crystal & case & functional & remark & change in electrostatic potential difference across the slab (vacuum above minus vacuum below) [mV] & reversible 2D polarisation P⊥ (half the absolute change in perpendicular dipole moment per unit area) [pC/m] \\
\hline
two α-In2Se3-type In2S3 layers, the upper one fourfold side up and the lower one fourfold side down, sliding from AbBcA BaCcB to AbBcA CbAaC stacking & under a vertical pressure of 4 GPa, sites lettered from the bottom, anions in capitals & HSE06-D3(BJ) on r²SCAN+rVV10 geometries & not checked against measurements; a layer's own planes slip at some shifts, so it may keep its form only by symmetry & 14.3 & 0.063 \\
a parallel bilayer of MgBr2 on SnSe2 sliding from AbC AbC to AbC BcA stacking & sites lettered from the bottom, anions in capitals, strained to a common lattice & HSE06-D3(BJ) on r²SCAN+rVV10 geometries & not checked against measurements & -17.5 & 0.077 \\
bilayer of GaSe-type GaInS2 (S-Ga-In-S from the bottom) on PtSe2 sliding from AbC AccA to AbC BaaB stacking & sites lettered from the bottom, anions in capitals, strained to a common lattice & HSE06-D3(BJ) on r²SCAN+rVV10 geometries & not checked against measurements & -69.2 & 0.306 \\
bilayer of GaSe-type Ga2SeTe (Te-Ga-Ga-Se from the bottom) on SnSe2 sliding from AbC AbbA to AbC BccB stacking & sites lettered from the bottom, anions in capitals, strained to a common lattice & rev-vdW-DF2 & not checked against measurements; rough, as the gap is nearly or fully closed & 77.3 & 0.342 \\